Formula, Space group, Case, Theory, Remark, "Carbon 1s initial-state core-level shift (CLS) in binding energy with respect to the pristine crystal, for the one atom with the lower value among 2 inequivalent types 2.0 Å from the center of the defect [eV]", "Mean C 1s BE shift vs. defect-free bulk in the initial-state approximation (3 atoms 2.0 Å from the defect centre, higher-valued of 2 groups at this distance) [eV]"
4H-SiC, P63mc, "Tc on Si's site, 4H polytype, charge -1, on the Si site with 4 C at 1.89 to 1.90 Å", DFT-r2SCAN, such values missed their lab check, -0.76, -0.58